First-principles data

Crystal, Space group, Functional, Result
C₂₀H₁₇N₃O₃, "P1, No. 1", r²SCAN+rVV10 shifted to the HSE06 gap, threshold energy for direct absorption of 1 per micrometer 4.17 eV; calculated onset–gap separation (E_onset − E_gap) 0.02 eV; threshold energy for direct absorption of 10 per micrometer 4.47 eV; direct absorption coefficient at 589 nm 0.00 per μm; limiting efficiency of a 0.5-micrometre-thick solar cell based on the direct absorption spectrum 0.0 %
Al₅CoTa, "P4/mmm, No. 123", r²SCAN, tantalum 5d density of states at the Fermi energy per eV per tantalum atom 1.07; cobalt 3d density of states at the Fermi energy per eV per cobalt atom 0.49; aluminum 3p density of states at the Fermi energy per eV per aluminum atom 0.20
GaNb₂C, "R3̄m, No. 166", r²SCAN, real part ε1 of the complex permittivity for 633 nm light 2.9; imaginary part of the dielectric constant at a wavelength of 633 nm 19
IrNaCs₃O₆, "R3̄c, No. 167", r²SCAN shifted to the HSE06 gap, calculated onset–gap separation (E_onset − E_gap) 0.06 eV; threshold energy for direct absorption of 10 per micrometer 1.68 eV; direct absorption coefficient at 589 nm 1.2 per μm; limiting efficiency of a 0.5-micrometre-thick solar cell based on the direct absorption spectrum 25.9 %
TcCl₄F, "P1̄, No. 2", r²SCAN+rVV10, electronic DOS at the Fermi energy 0.33 per eV per atom
Ga₂Pd₇La₃, "I4/mmm, No. 139", r²SCAN, unscreened Drude plasma frequency ħω_p 3.24 eV; smallest eigenvalue of the unscreened plasma frequency tensor 3.14 eV; energy of the lowest-lying plasmon 10.34 eV; solar absorptance at zero transmittance 48 %; fraction of daylight transmitted by a 10-nm-thick film 28 %; energy width ΔE of the hyperbolic window 0.00 eV
HfZrRhIr, F-43m, r²SCAN, ωp 6.22 eV; rms Fermi velocity ⟨v_F²⟩^(1/2) 5.49 ×10⁵ m/s; ρ·λ 7.27 ×10⁻¹⁶ Ω m²
NiFeSc₂C, "P4/mmm, No. 123", r²SCAN, average volume of scandium atoms by Bader partitioning 10.8 Å³; average volume of iron atoms by Bader partitioning 15.5 Å³; average volume of nickel atoms by Bader partitioning 23.5 Å³; average volume of carbon atoms by Bader partitioning 12.7 Å³
PrCoIn5, P4/mmm, r²SCAN, Vzz at the Co nucleus -0.15 ×10²¹ V/m²; (Vxx − Vyy)/Vzz at the Co site 0.00; absolute value of the nuclear quadrupole coupling constant of cobalt 1.57 MHz; highest nuclear quadrupole resonance frequency of cobalt 0.336 MHz
Rh2NiAl, P4/mmm, r²SCAN, ωp 2.88 eV; rms Fermi velocity ⟨v_F²⟩^(1/2) 2.04 ×10⁵ m/s; ρ·λ 15.1 ×10⁻¹⁶ Ω m²; smallest principal plasma frequency 2.37 eV; max. plasma freq. 3.10 eV; best-axis ρλ 13.4 ×10⁻¹⁶ Ω m²
ordered Ta₁.₅Nb₁.₅B₂, "Amm2, No. 38", r²SCAN, E_f -0.72 eV per atom
SrLa2Ag2, Cmcm, r²SCAN, L* value 79; CIE 1976 a* coordinate 3; b* (CIELAB color) 9; C* 10